Calculated properties

- NbZrC2 (P4/nmm): PBEsol formation energy from the elements -0.78 eV/atom
- aluminum niobate (AlNbO₄) (#65), +3% uniaxial strain parallel to [001]: SevenNet-l3i5 (machine-learned potential) mean atomic volume 10.8 Å³ per atom
- ordered Cd₀.₅Zn₀.₅Se (#115): Stillinger-Weber (force field) (remark: without LO-TO splitting) highest phonon wavenumber at q = 0 (without LO–TO splitting) 315 cm^-1
- O₆Si₂Sn (#5): HSE06@PBE theoretical electronic band gap 5.28 eV
- ordered W₀.₅Mo₀.₅S₂ (#187): r2SCAN+rVV10 mean atomic volume 18.1 Å³ per atom
- CaCdMg₂Se₄ (#8), under biaxial strain of +2% in the (001) plane: PBEsol CBM effective mass 0.18 m₀
- Ir₃O₈V (#65): PET-OMat-S (machine-learned potential) frequency of the lowest Γ-point optical mode (negative values denote imaginary frequencies) 165.1 cm^-1
- Mg2Mn3O8 (Pmn21): r2SCAN maximum atom-resolved spin moment 2.900 Bohr magnetons
- vanadium disulfide (VS₂), two-dimensional structure: PBE (remark: doubtful) total magnetic moment per atom 0.09 μ_B/atom
- Bi₂CaPb (#123), -0.5% uniaxial strain parallel to [100]: TPSS D(E) averaged from about 0.2 eV below to about 0.2 eV above EF 0.587 states/eV per atom, avg. Fermi velocity vF 6.889 10⁵ m/s, E_strain 0.055 meV per atom, uniaxial normal stress (compression negative) -0.081 GPa
- ordered Hf₀.₈Ti₀.₂B (#71): LDA theoretical electronic band gap 0.00 eV
- CuO₆ScSn₂ (#146): rigid-ion Morse (force field) (remark: without LO-TO splitting) highest phonon wavenumber at q = 0 (without LO–TO splitting) 775 cm^-1